First-principles data

With HSE06, we obtain for La2Mn3O9 [C2/m] a calculated E_gap of 1.80 eV.
Calculations on β-Ga2O3 [C2/m, #12] with HSE06 yield a calculated E_gap of 4.17 eV. Experiment gives Ga2O3 (C2/m) a band gap of 4.8 eV.
Calculations on Al2GeO5 [Pnnm] with HSE06 yield a calculated E_gap of 5.74 eV.
Calculations on AcSeF [P4/nmm, #129] with HSE06 yield a calculated E_gap of 2.47 eV.